non-crystalline SiO2 carrying 4.1 OH per nm² of surface, C atom (in a molecule with no bond to the surface; bonded to 2 H and 2 C) of intact adsorbed EtCOOH, coverage 0.69 per nm² / PBEsol ΔSCF on r²SCAN+rVV10 geometries (remark: its lab check passed, but had no case like this; one small patch, and a learned potential made the glass; the surface is metastable, as it has a lower form) / E_B(C 1s) (adsorbate-free surface E_vac = 0, calibrated to one experimental line): 290.53 eV